DFT results

Task: estimate the DFT-r2SCAN result for La₃Mg₅ in Im-3m, No. 229.
Answer: mean Bader basin volume (La) 33.6 Å³ and mean Bader basin volume (Mg) 27.9 Å³

Q: What does DFT-r2SCAN give for CaTi₂WO₈ in C2/m, No. 12?
A: The mean Bader basin volume (Ca) is 11.2 Å³, the mean Bader basin volume (Ti) is 7.6 Å³, the mean Bader basin volume (W) is 8.6 Å³ and the mean Bader basin volume (O) is 13.7 Å³.